Within r2SCAN, trigonal Ru₅PbSr₁₈Na₆O₃₆ (space group P3̄, trigonal) (remark: the magnetic order is undecided) is found to have a net magnetic moment μ of 0.21 μB per atom. Within r2SCAN, a (101) slab of orthorhombic Ga₆Ni₆Li (space group Immm, orthorhombic) (spin polarization neglected) is found to have a γ_surf of 1.56 J/m2. A (101̄4) slab of rhombohedral HfCaN₂ (space group R3̄m, rhombohedral) (atoms: as cut) was studied in r2SCAN+rVV10, where its E_vac − E_VBM (semilocal DFT) equals 3.90 eV and its EA (semi-local DFT) equals 3.08 eV. Within r2SCAN, Sm3Si6N11 (space group P4bm) is found to have a rigidity modulus of 107 GPa and a modulus of elasticity in tension of 262 GPa. cubic ZrY₃O (space group Pm3̄m, cubic) was studied in r2SCAN, where its bulk modulus B equals 71 GPa. The (114) surface of Sm4Cu5P7 (space group I-42m) was studied in r2SCAN, where its γ_surf equals 0.94 J/m2. tetragonal VIn₇As₈S₃₂ (space group I4̄, tetragonal) was studied in r2SCAN+rVV10, where its ρ equals 3.41 g/cm^3, its ΔE vs. competing phases equals 104 meV/atom and its cohesive energy per atom equals 3.37 eV/atom. cubic GaRhSc₂ (space group Fm3̄m, cubic) was studied in r2SCAN, where its net magnetic moment μ equals 0.00 μB per atom. alpha-Ce (space group Fm3̄m, cubic) (spin polarization neglected) was studied in r2SCAN, where its formation energy per atom equals 0.00 eV/atom. Within r2SCAN, Mg4PdGa (space group F-43m) is found to have a net magnetic moment μ of 0.00 μB per atom. Within r2SCAN, hexagonal Ti₃InN₂ (space group P6₃/mmc, hexagonal) is found to have a bulk modulus B of 179 GPa. A (011̄1) slab of hexagonal Sb₂Te (space group P3̄m1, trigonal) was studied in rev-vdW-DF2, where its γ_surf equals 0.47 J/m2. Within r2SCANh, orthorhombic MoCu₂O₄ (space group Fddd, orthorhombic) is found to have a net magnetic moment μ of 0.00 μB per atom. A (101̄0) slab of hexagonal Ti₂Zr₃Ge₃ (space group P6₃/mcm, hexagonal) was studied in r2SCAN, where its γ_surf equals 2.11 J/m2. Ba7CaMn4Fe4O24 (space group R3m) was studied in r2SCAN, where its volume per atom equals 11.9 Å³/atom. Within r2SCAN, triclinic Zn₁₅CdSi₈O₄₀ (space group P1, triclinic) is found to have a computed electronic band gap of 2.80 eV. Within r2SCAN, the (213) surface of Pd3Zn (space group I4/mmm) is found to have a WF of 4.78 eV. tetragonal Os₄ThB₄ (space group P4₂/n, tetragonal) was studied in r2SCAN+rVV10, where its net magnetic moment μ equals 0.00 μB per atom. The (0001) surface of Sb2Te2S (space group R-3m) was studied in r2SCAN+D4, where its γ_surf equals 0.13 J/m2. Within a hydrogen-like model (on r2SCAN+rVV10's band mass), Na at the Hg position in monoclinic HgAg₂GeSe₂S₂ (space group C2, monoclinic) (remark: a hydrogen-like estimate) is found to have an acceptor level position above Ev of 0.04 eV and a depth of the defect's deepest level from the nearer band edge of 0.04 eV. Ca at the La position in orthorhombic MgLa₂O₄ (space group Cmce, orthorhombic) was studied in the study of a defect (r2SCAN, against HSE06's band edges, with one trapped carrier's self-interaction removed), where its dopant formation energy at mid-gap equals -0.02 eV. Within r2SCAN, a (202̄1) slab of V₂GeC MAX phase is found to have a γ_surf of 2.00 J/m2. cubic VPa₁₅N₁₆ (space group Im3̄m, cubic) (spin polarization neglected) was studied in r2SCAN, where its volume per atom equals 14.7 Å³/atom. Within an optimally tuned hybrid (PBE-based, with a spin-orbit correction), tetragonal SnGeS₄ (space group I4̄, tetragonal) is found to have a computed difference between the minimum direct gap and the fundamental gap with the optimally tuned hybrid functional of 0.00 eV.